Calculated properties

With r2SCAN meta-GGA, we obtain for rhombohedral In2CuSbO6 (R3) a resistivity times mean free path along worst axis of 567 ×10⁻¹⁶ Ω m². With r2SCAN meta-GGA, we obtain for rhombohedral CuPd2Si4 (R-3m) a resistivity times mean free path along worst axis of 14.3 ×10⁻¹⁶ Ω m².